Computed values

## CsPbFBr2 (space group P4/mmm)
rev-vdW-DF2 results
electron effective mass: 0.25 electron masses

## ScInGa2O6 (space group P3m1)
GGA-PBE results
electron effective mass: 0.24 electron masses

## Cd2I3Cl (space group R-3m), ε_biax = +1.6% in the (0001) plane
r2SCAN+D3(BJ) results
electron effective mass: 0.46 electron masses

## vacancy-ordered double perovskite Rb2SnBr6, ε_biax = -1.5% in the (001) plane
GLLB-SC results
electron effective mass: 0.39 electron masses

## LiNbO3-type MgSiO3
rSCAN results
electron effective mass: 0.44 electron masses

## calcite-type InBO3, ε_biax = -4.5% in the (10-10) plane
LDA results
electron effective mass: 0.47 electron masses

## AlGaO3 (space group Cm)
GGA-PBEsol results
electron effective mass: 0.40 electron masses

## ferroelectric orthorhombic ZrO2, (001)-plane biaxial strain: -3%, cell clamped out of plane
GGA-PBEsol results
electron effective mass: 1.04 electron masses

## NaNF6 (space group Fm-3m)
GGA-PBE results
electron effective mass: 1.49 electron masses

## GaAlN2 (space group P3m1), ε_[1-100] = -2%, uniaxial
GLLB-SC results
electron effective mass: 0.26 electron masses

## HfZr2TiO8 (space group Pm), ε_biax = -2.4% in the (001) plane
GGA-PBEsol results
remark: doubtful
electron effective mass: 3.22 electron masses

## Ba2SrSi6N2O12 (space group P3), 6 GPa
GGA-PBE results
electron effective mass: 0.51 electron masses

## GaB2N3 (space group Cmcm)
rev-vdW-DF2 results
electron effective mass: 0.53 electron masses

## InGa3Al2N6 (space group P3m1), ε_biax = -1.2% in the (0001) plane
GGA-PBE results
electron effective mass: 0.20 electron masses

## Sc3AlN4 (space group P21/m)
mBJ results
remark: doubtful
electron effective mass: 0.40 electron masses

## CaPbCl4 (space group P4/nmm)
rev-vdW-DF2 results
electron effective mass: 0.62 electron masses